DFT results

1. α-cristobalite SiO2(101) slab with single (Q3) silanols at a coverage of 4.9 nm⁻², surface O atom (bonded to 2 Si, and to Mg of the adsorbate; 1.7 Å below the adsorbate-free surface's top heavy atom) beside the adsorbed product of the step Mg-O-H* + HfCl4 → Mg-O-HfCl3* + HCl (earlier: MgCp2 binds at O-H and loses Cp as CpH, then H2O replaces the grafted group's Cp with OH, releasing CpH), adsorbed at a surface density of 0.61 × 10¹⁴ per cm²: r2SCAN+rVV10 (remark: the product may have lower forms) length of the shortest oxygen–silicon bond 1.65 angstrom, maximum O–Si bond length 1.66 angstrom, O–Mg bond length to the adsorbate 2.27 angstrom
2. bare NiSi(010), in the setting Pnma, whose b is the shortest axis, O atom (bonded to 2 Si of the surface; one of 2 alike) of reacted O2 (split into 2 × O (on Si)), coverage 0.89 per nm²: r2SCAN+rVV10 (remark: the thin slab distorts; the surface is metastable, as it has a lower form; other products may be lower) shortest adsorbate–surface O–Si distance 1.70 angstrom, length of the longest bond from oxygen to surface silicon 1.71 angstrom, Δz above the uppermost heavy atom of the adsorbate-free surface 1.1 angstrom
3. OH- and H-passivated Si(100)-2×1 (one of each per dimer, OH lining one side of the row and H the other), O atom (bonded to 2 Si of the surface) of reacted MeSO3H (split into CH4O2S (with no bond to the surface) and O (on Si)), adsorbed at a surface density of 0.85 × 10¹⁴ per cm²: r2SCAN+rVV10 (remark: other products may be lower) shortest adsorbate–surface O–Si distance 1.65 angstrom, length of the longest bond from oxygen to surface silicon 1.66 angstrom, Δz above the uppermost heavy atom of the adsorbate-free surface -0.9 angstrom
4. clean C54-TiSi2(001), O atom (bonded to 2 Si and Ti of the surface) of reacted NO (split into N (on Si and Ti) and O (on Si and Ti)), adsorbed at a surface density of 0.64 × 10¹⁴ per cm²: r2SCAN+rVV10 (remark: the thin slab distorts; the surface is metastable, as it has a lower form; other products may be lower) shortest adsorbate–surface O–Si distance 1.73 angstrom, length of the longest bond from oxygen to surface silicon 1.77 angstrom, r(O_ads–Ti_surf) 2.19 angstrom, Δz above the uppermost heavy atom of the adsorbate-free surface 0.8 angstrom